Simulation summary

Formula, Space group, System, Theory, Remark, Mean atomic volume [Å³ per atom]
zirconium sulfide (Zr₅S₈), R3̄m, -, GFN1-xTB (tight binding), doubtful: it relaxed to a cell whose proportions differ from the given one's by over 8%, 22.2
WNb2S6, P-6m2, at 1 GPa, GFN1-xTB (tight binding), doubtful: it relaxed to a cell whose proportions differ from the given one's by over 8%, 16.4